Calculated properties

thermal ALD of ZrAl3 on Al-terminated D023-ZrAl3(110) from Zr(N(CH3)2)4, then AlCl3, then H2, doses: 10 Pa for 2 s then 100 Pa for 10 s then 100 Pa for 10 s, with 5 s purges by a mean-field microkinetic model on r2SCAN+rVV10//rev-vdW-DF2 (worse than guessing on published processes) (remark: this model missed its lab check; growth from the precursor alone may be false; the model has no sink for the precursor's carbon, so any that stays limits growth; some by-products' volatility is assumed; saturation is unsure, as dense layers rebuild the surface; no growth of ZrAl3, with solid ZrN favoured; that may be false, as this functional puts deposition too far uphill) => net areal density of Al atoms added per cycle at 200 °C 0.0079 atoms/nm², net areal density of Zr atoms added per cycle at 200 °C 0.00 atoms/nm²
thermal AB-cycle ALD of NiAl (A = Ni(CO)<sub>4</sub>, B = Al(CH<sub>3</sub>)<sub>3</sub>) on Al-terminated NiAl(100), doses: 10 Pa for 2 s then 100 Pa for 10 s, with 5 s purges by a mean-field microkinetic model on optB88-vdW//rev-vdW-DF2 (worse than guessing on published processes) (remark: this model missed its lab check; growth from the precursor alone may be false; the model has no sink for the precursor's carbon, so any that stays limits growth; saturation is unsure, as dense layers rebuild the surface; no growth of NiAl, with solid C favoured; that may be false, as this functional puts deposition too far uphill; the precursor alone deposits more if its residues can form a compound; not yet steady) => net areal density of Al atoms added per cycle at 300 °C 0.029 atoms/nm², net areal density of Ni atoms added per cycle at 300 °C 0.00 atoms/nm²
thermal ALD of Ni2Al3 on Al-terminated Ni2Al3(10-11) from Ni(EtCp)2, then Al(CH3)2Cl, then H2, doses: 10 Pa for 2 s then 100 Pa for 10 s then 100 Pa for 10 s, with 5 s purges by a mean-field microkinetic model on r2SCAN+rVV10//rev-vdW-DF2 (worse than guessing on published processes) (remark: this model missed its lab check; the model has no sink for the precursor's carbon, so any that stays limits growth; the cycles deposit an excess of the co-reactant's metal, with solid C favoured; the co-reactant alone keeps depositing its own metal; not yet steady) => net areal density of Al atoms added per cycle at 400 °C 210 atoms/nm², net areal density of Ni atoms added per cycle at 400 °C 0.00 atoms/nm²
thermal ALD of RuAl on Al-terminated RuAl(100) from RuCp2, then AlCl3, then H2, doses: 10 Pa for 2 s then 100 Pa for 10 s then 100 Pa for 10 s, with 5 s purges by a mean-field microkinetic model on rev-vdW-DF2 (worse than guessing on published processes) (remark: this model missed its lab check; the model has no sink for the precursor's carbon, so any that stays limits growth; no growth of RuAl, with solid C favoured; that may be false, as this functional puts deposition too far uphill; not yet steady) => net areal density of Al atoms added per cycle at 300 °C 0.0068 atoms/nm², net areal density of Ru atoms added per cycle at 300 °C 0.011 atoms/nm²
thermal ALD of CuAl on Al/Cu-terminated η2-CuAl(001) (axes b < c < a) from [Cu(iPr-amd)]2, then Al(CH3)3, then H2, doses: 10 Pa for 2 s then 100 Pa for 10 s then 100 Pa for 10 s, with 5 s purges, iPr-amd: N,N'-diisopropylacetamidinate by a mean-field microkinetic model on optB88-vdW//rev-vdW-DF2 (worse than guessing on published processes) (remark: this model missed its lab check; growth from the precursor alone may be false; the precursor already loosens a ligand as it lands; the model has no sink for the precursor's carbon, so any that stays limits growth; saturation is unsure, as dense layers rebuild the surface; no growth of CuAl, with solid C favoured; that may be false, as this functional puts deposition too far uphill) => net areal density of Al atoms added per cycle at 200 °C 0.00 atoms/nm², net areal density of Cu atoms added per cycle at 200 °C 0.00 atoms/nm²
thermal ALD of CuAl2 on Al/Cu-terminated θ-CuAl2(101) from Cu(dmap)2, then Al(CH3CH(CH2)CH3)3, doses: 10 Pa for 2 s then 100 Pa for 10 s, with 5 s purges, dmap: 1-dimethylamino-2-propoxide by a mean-field microkinetic model on rev-vdW-DF2 (worse than guessing on published processes) (remark: this model missed its lab check; the precursor already loosens a ligand as it lands; the model has no sink for the precursor's carbon, so any that stays limits growth; saturation is unsure, as dense layers rebuild the surface; no growth of CuAl2, with solid C favoured; that may be false, as this functional puts deposition too far uphill; the co-reactant alone keeps depositing its own metal) => net areal density of Al atoms added per cycle at 100 °C 0.0069 atoms/nm², net areal density of Cu atoms added per cycle at 100 °C 0.0075 atoms/nm², net areal density of Al atoms added per cycle at 400 °C 0.00 atoms/nm², net areal density of Cu atoms added per cycle at 400 °C 0.060 atoms/nm²